{"formula": "clean TiN(100)", "case": "Mo(CO)6 adsorbed on a full inhibitor layer of trichloro(propyl)silane (bound by Si(nPr)Cl3 → SiC3H7Cl2* + Cl*; 1.7 per nm²), less one molecule per cell,, in-plane cell area 1.78 nm²", "xc": "r2SCAN+rVV10", "remark": "not checked against measurements; its electronic state is in doubt", "molecular adsorption energy (negative if bound) [eV]": -1.31}
{"formula": "a-HfO2 (F coverage: 6.7 nm⁻²)", "case": "MoCl5 adsorbed on a full inhibitor layer of butanethiol (bound by BuSH + F* → C4H9S* + HF; 4.2 per nm²), in-plane cell area 1.19 nm²", "xc": "rev-vdW-DF2//r2SCAN+rVV10", "remark": "not checked against measurements; one patch of a glass that a learned potential made; the slab has a lower form", "molecular adsorption energy (negative if bound) [eV]": -0.70}
{"formula": "a-WO3 with 4.1 OH/nm² (W native oxide model)", "case": "reaction C4H10O3P* + H2O → BuPO3H2 + OH* at a full inhibitor layer of butylphosphonic acid (bound by BuPO3H2 + OH* → PC4H10O3* + H2O; 1.4 per nm²), at a gas pressure of 10 Pa, in a 1.46 nm² simulation cell", "xc": "transition-state theory on ωB97M-V//r2SCAN+rVV10", "remark": "r2SCAN+rVV10 missed its lab check on layers' densities and losses; an approximate top, which may be no true saddle; an unconfirmed saddle; one patch of a glass that a learned potential made; with estimated vibrations", "log10 of the net rate per site in s⁻¹, ignoring competing reactions (150 °C)": -15.7, "log10 of the net rate per site in s⁻¹, ignoring competing reactions (250 °C)": -12.1, "log10 of the net rate per site in s⁻¹, ignoring competing reactions (350 °C)": -9.6, "log10 of the net rate per site in s⁻¹, ignoring competing reactions (450 °C)": -7.8}
{"formula": "clean Ir(111) surface", "case": "reaction Ru(EtCp)2 → Ru(EtCp)* + EtCp* (Ru(EtCp)2 = bis(ethylcyclopentadienyl)ruthenium), in-plane cell area 1.02 nm²", "xc": "r2SCAN+rVV10", "remark": "crowded by its periodic images", "Bader charge of the reacting Ru atom at the transition state [e]": 0.58}
{"formula": "Si0.5Ge0.5(100)-(2×1), with one H on each dimer atom", "case": "reaction Si-H* + MoF6 → Si-MoF5* + HF, 1.22 nm² cell, gas at 10 Pa", "xc": "transition-state theory on r2SCAN+rVV10", "remark": "this method missed its lab check on sticking probabilities; a higher saddle may lie on the way; a structure isn't fully relaxed; an electron probably moves on adsorption; one random arrangement of the alloy; with estimated vibrations", "log10 of the net rate per site in s⁻¹, ignoring competing reactions (150 °C)": -5.1, "log10 of the net rate per site in s⁻¹, ignoring competing reactions (250 °C)": -3.9, "log10 of the net rate per site in s⁻¹, ignoring competing reactions (350 °C)": -3.0, "log10 of the net rate per site in s⁻¹, ignoring competing reactions (450 °C)": -2.3}
{"formula": "bare WC(0001) with an outermost W layer", "case": "tricarbonyl(trimethylenemethane)ruthenium adsorbed on a full inhibitor layer of aniline (bound by aniline → C6H6N* + ½ H2; 3.4 per nm²), less one molecule per cell,, in-plane cell area 0.88 nm²", "xc": "optB88-vdW//r2SCAN+rVV10", "remark": "not checked against measurements; the layer has a lower form", "molecular adsorption energy (negative if bound) [eV]": -1.70}
{"formula": "clean W(110) surface", "case": "HfCl4 adsorbed on a full inhibitor layer of (3-aminopropyl)triethoxysilane (bound by APTES → SiC7H18NO2* + C2H5O*; 1.3 per nm²), in-plane cell area 1.48 nm²", "xc": "optB88-vdW//r2SCAN+rVV10", "remark": "not checked against measurements; the adsorbed precursor has a lower state, perhaps behind a barrier; the reference layer relaxed to a lower form", "molecular adsorption energy (negative if bound) [eV]": -0.64}
{"formula": "amorphous Al2O3 with 7.2 OH per nm²", "case": "reaction O-[C3H9Si]* + ZnEt2 → O-ZnEt* + [C3H9Si]Et (ZnEt2 = diethylzinc) at a full inhibitor layer of (dimethylamino)trimethylsilane (bound by SiMe3(NMe2) + H* → SiC3H9* + C2H7N; 2.7 per nm²), less one molecule per cell,, 1.11 nm² cell", "xc": "r2SCAN+rVV10", "remark": "not checked against measurements; one patch of a glass that a learned potential made; the slab has a lower form", "transition-state energy (relative to the separated reactants) [eV]": 1.17, "activation barrier (from the adsorbed state) [eV]": 2.39, "reaction energy (from the separated reactants to the adsorbed products) [eV]": -0.09, "reaction energy (from the separated reactants to the separated products) [eV]": 0.53}
{"formula": "hydroxylated rutile SnO2(110) surface, terminal OH density 4.7 nm⁻² and bridging OH density 4.7 nm⁻²", "case": "reaction O-H* + MoOCl4 → O-MoCl4(OH)*, at a gas pressure of 10 Pa, in a 1.29 nm² simulation cell", "xc": "transition-state theory on rev-vdW-DF2//r2SCAN+rVV10", "remark": "this method missed its lab check on sticking probabilities; a lower, reacted state exists; includes a surface proton's move; other bonds change too; sensitive to the slab's thickness; the saddle may be that of another motion; with estimated vibrations", "log10 of the rate constant of the reaction from the adsorbed state in s⁻¹ (250 °C)": 5.6}
{"formula": "clean Ru(0001) surface", "case": "bis(cyclopentadienyl)dimethylhafnium adsorbed on a full inhibitor layer of acetic acid (bound by AcOH → C2H3O2* + ½ H2; 7.6 per nm²), in-plane cell area 1.57 nm²", "xc": "transition-state theory on optB88-vdW//r2SCAN+rVV10", "remark": "not checked against measurements; with estimated vibrations", "log10 of the rate constant of molecular desorption in s⁻¹ (150 °C)": 11.7, "log10 of the rate constant of molecular desorption in s⁻¹ (250 °C)": 12.9}
{"formula": "bare Cu(111)", "case": "reaction HfCp(NMe2)3 → Hf(C5H5)(NMe2)2* + NMe2* (HfCp(NMe2)3 = (cyclopentadienyl)tris(dimethylamido)hafnium) at a full inhibitor layer of thiophene (bound by thiophene → C4H3S* + ½ H2; 4.7 per nm²), 1.48 nm² cell, gas at 10 Pa", "xc": "transition-state theory on optB88-vdW//r2SCAN+rVV10", "remark": "not checked against measurements; from a constrained structure, not a true saddle; the inhibitors move aside, over an unknown barrier; with estimated vibrations", "log10 of the rate constant of the reaction from the adsorbed state in s⁻¹ (250 °C)": -24.5}
{"formula": "bare TaN(100) (cubic, distorted)", "case": "full inhibitor layer of bis(dimethylamino)dimethylsilane (bound by SiMe2(NMe2)2 → SiC4H12N* + C2H6N*), A = 1.54 nm², θ = 1.3 molecules nm⁻²", "xc": "r2SCAN+rVV10", "remark": "its electronic state is in doubt", "work function [eV]": 2.20}